## AuB4 [R-3m]
PBEsol results
formation energy per atom: 0.51 eV atom⁻¹

## trigonal RuNb$_{2}$ [P$\bar{3}$m1, trigonal]
r2SCAN+rVV10 results
formation energy per atom: -0.28 eV atom⁻¹

## hexagonal Cu$_{3}$W$_{4}$ [P6/mmm, hexagonal]
HSE06 results
remark: doubtful: it includes the strain energy of another functional's geometry
formation energy per atom: 0.44 eV atom⁻¹

## Ga2S2Se [I41md]
PET-OMAD-S+D3(BJ) (machine-learned potential) results
formation energy per atom: -0.67 eV atom⁻¹

## LiBa2CuSb2 [P-6m2]
PBEsol results
formation energy per atom: -0.82 eV atom⁻¹

## orthorhombic Cs$_{2}$P$_{2}$SO$_{5}$ [Imm2, orthorhombic]
HSE06 results
formation energy per atom: -1.98 eV atom⁻¹

## monoclinic PbGe$_{3}$ [C2/m, monoclinic]
r2SCAN+SOC results
remark: doubtful: it includes the strain energy of another functional's geometry
formation energy per atom: 0.17 eV atom⁻¹

## cubic IrBaNaH$_{6}$ [F$\bar{4}$3m, cubic]
PBEsol results
formation energy per atom: -0.57 eV atom⁻¹